| Formula | Case | Functional | Remark | Calculated gap between the doped cell's filled and empty bands (at the sampled k-points) [eV] |
|---|---|---|---|---|
| Ia-3 phase of In2O3 with gallium incorporated at 3.12% of its indium sites (9.5×10²⁰ dopants per cm³) | r2SCAN cell dimensions of the dopant-free crystal, periodic neutral dopants on 6-coordinate sites with O ligands, local point group -3, spin-orbit effects excluded | r2SCAN meta-GGA | not checked against measurements; another form is close in energy, and other methods may prefer it | 1.617 |
| β-Ga2O3 (C2/m) with substitutional La_Ga at a concentration of 1.6×10²¹ cm⁻³ (4.17% of Ga sites) | neutral dopant in a periodic supercell, site coordinated by 6 O, undoped r2SCAN lattice parameters, Cs site symmetry, without SOC | r2SCAN meta-GGA | not checked against measurements; other states lie between the host-like edges | 2.973 |
| 3C-SiC:Sn (F-43m, 1.56% of C sites, [Sn] = 7.6×10²⁰ cm⁻³) | periodic neutral impurities, r2SCAN lattice of the undoped host, spin-orbit coupling neglected | HSE06 on r2SCAN geometries | not checked against measurements; other states lie between the host-like edges | 0.976 |
| Si3Ge (P-4m2) with Sn on 0.694% of the Si sites (2.5×10²⁰ cm⁻³) | ordered alloy, periodic array of neutral dopants, site beside 2 Si and 2 Ge, at the undoped r2SCAN lattice, site symmetry mm2, no spin-orbit coupling | r2SCAN meta-GGA | not checked against measurements; another form is close in energy, and other methods may prefer it | 0.539 |
| β-Ga2O3 (C2/m) with substitutional La_Ga at a concentration of 3.2×10²¹ cm⁻³ (8.33% of Ga sites) | charge-neutral periodic doping, site bonded to 6 oxygen atoms, cell fixed to the undoped r2SCAN lattice, no spin-orbit interaction | LAK on r2SCAN geometries | not checked against measurements; other states lie between the host-like edges | 3.460 |
| tetragonal SnO2 (P42/mnm) with 2.08% of the O atoms replaced by S (1.1×10²¹ cm⁻³) | periodic array of neutral dopants, at the undoped r2SCAN lattice, site symmetry m, no spin-orbit coupling | HSE06 on r2SCAN geometries | not checked against measurements; another form is close in energy, and other methods may prefer it; other states lie between the host-like edges | 2.343 |
| Ge (Fd-3m) doped with 1.85 at.% substitutional C (8.1×10²⁰ cm⁻³) | regularly spaced neutral dopants, constrained to the pristine r2SCAN cell, no SO coupling, CBM assigned to the L point | HSE06 on r2SCAN geometries | not checked against measurements; other states lie between the host-like edges; the doped cell is a semimetal | 0.000 |
| β-Ga2O3 (C2/m) with substitutional W_Ga at a concentration of 3.2×10²¹ cm⁻³ (8.33% of Ga sites) | neutral dopant in a periodic supercell, site coordinated by 6 O, undoped r2SCAN lattice parameters, Cs site symmetry, without SOC | HSE06 on r2SCAN geometries | not checked against measurements; other states lie between the host-like edges | 0.610 |